Calculated properties

ordered In3Se1.5S2.5 (Cm); r²SCAN; atomic volume 25.3 Å^3/atom
Bi3InS6 (Cm), point defect P_S (site 3 of 6), 1 in 18; r2SCAN+D3(BJ); substitution energy E_sub 2.08 eV
Sc2TaRh9 (P4/mmm); r²SCAN; lattice parameter a 3.885 angstrom; c lattice constant 11.67 angstrom
V3Mo(001) slab (Cmcm), 4.3 Å film; PBEsol; surface energy σ 2.87 J/m²